Formula & System & Theory & DOS within ~0.2 eV of E$_F$ [states/eV per atom] \\
\hline
B2 Mo1 & (11-20) thin film, about 11 Å thick, with W for the outermost Mo & WC & 0.476 \\